## YCo2P2 (space group P4/nmm, No. 129), Zn_Co (4-fold site), on 1 of 16 sublattice sites
GGA-PBEsol results
remark: doubtful
net μ_spin per cell: 2.63 μB

## Sn3Ge5 (space group Cm, No. 8), Al_Sn (site 3 of 3), on 1 of 12 sublattice sites
GGA-PBEsol results
DOS within ~0.4 eV of EF: 0.139 states/eV per atom

## Zr3Zn4In2 (space group C2/m), (110) surface, 7.9 Å film
r2SCAN+D3(BJ)-ATM results
DOS within ~0.2 eV of EF: 0.799 states/eV per atom

## Ta4Co5 (space group I4/mmm, No. 139), (100) slab, d_slab = 4.0 Å
MVS results
net magnetic moment μ: 0.90 Bohr magnetons per atom

## UPtGa (space group P-62m, No. 189)
MACE-MPA-0 (machine-learned potential) results
E_f: -0.63 eV/atom

## PdCo2RhO6 (space group R3, No. 146)
r²SCAN results
largest atomic spin magnetic moment: 2.629 μB

## LiAgC2 (space group P-6m2, No. 187), (11-20) slab, d_slab = 9.4 Å
HISS results
theoretical energy gap: 2.85 eV

## Al3BNP3 (space group Cm, No. 8), (010) slab, d_slab = 3.5 Å
HSE results
mean distance to the closest neighbouring atom: 1.877 Å
slab thickness between the outermost nuclei: 2.895 Å
shortest interatomic distance: 1.441 Å